Calculated properties

crystal & symmetry & theory & remark & energy of mixing from Cu2InGaTe4 and Li2InGaTe4 in the I-4 structure [meV/atom] \\
\hline
LiCuInGaTe4 & I-4 & TPSS & doubtful: it includes the strain energy of another functional's geometry & 9.053 \\